Simulation summary

compound & symmetry & system & theory & mean isomer shift δ with respect to CaSnO$_{3}$ or SnO$_{2}$ [mm/s] \\
\hline
MgTiNi$_{2}$Sn$_{2}$ & R3m & 119Sn Mössbauer spectrum & r²SCAN & 1.63 \\
Ca$_{2}$RhPtSn$_{4}$ & Amm2 & 119Sn Mössbauer spectrum & r²SCAN & 1.93 \\
Ta$_{4}$Nb$_{2}$Sn$_{3}$C$_{3}$ & C2/c & 119Sn Mössbauer spectrum & r²SCAN & 1.91 \\
YNiSn$_{2}$ & Cmcm & 119Sn Mössbauer spectrum & r²SCAN & 1.69 \\